Simulation summary

| Formula | Case | Method | Remark | Result |
|---|---|---|---|---|
| Si dangling bond with N_3 back-bonding and an added O, near the Si3N4/GaN interface on the polar faces | 1.0 Å into the amorphous Si3N4 from interface 2, the N face, (000-1), of GaN against Si3N4 | r2SCAN meta-GGA | one site in one model; the site was built around H, so may be tight; a lower structure may be missing; the passivant also bonds to other atoms; not checked against measurements | passivation energy referenced to molecular O2 (negative = exothermic, E_F at mid-gap of GaN) -2.57 eV; passivation reaction energy (negative if exothermic) from H2O, releasing H2 (Fermi level at mid-gap of GaN) -0.09 eV |
| an S vacancy with added O near the interface of amorphous HfO2 on monolayer WS2 | 1.5 Å into the monolayer WS2 from interface 1 | HSE06+D3(BJ) | one site in one model; not checked against measurements | passivation reaction energy (exothermic negative), exchanging atoms with O2 gas molecules, Fermi level at mid-gap of monolayer WS2 -4.46 eV; passivation reaction energy (negative if exothermic) from H2O, releasing H2 (Fermi level at mid-gap of monolayer WS2) -1.84 eV |
| Si dangling bond (backed by three Si) with added O near the interface of SiO2 on Si0.75Ge0.25(001) strained to Si | 0.8 Å into the Si0.75Ge0.25 from interface 2 | HSE06 hybrid DFT | one site in one model; the site was built around H, so may be tight; a lower structure may be missing; the passivant also bonds to other atoms; not checked against measurements | passivation energy referenced to molecular O2 (negative = exothermic, E_F at mid-gap of Si0.75Ge0.25) -3.06 eV; passivation reaction energy (negative if exothermic) from H2O, releasing H2 (Fermi level at mid-gap of Si0.75Ge0.25) -0.44 eV |